Computed values

TASK predicts that an As vacancy plus H close to the interface between Al$_2$O$_3$ and the cation-terminated (001) face of In$_{0.5}$Ga$_{0.5}$As (2.0 Å into the In0.5Ga0.5As from interface 1, the upper cation-terminated (001) face of In0.5Ga0.5As against Al2O3) (remark: one site in one model; shallow levels aren't counted; includes a wider rearrangement of the stack) has a stable charge state q for E$_F$ anywhere in the In$_{0.5}$Ga$_{0.5}$As band gap of 0.00 e.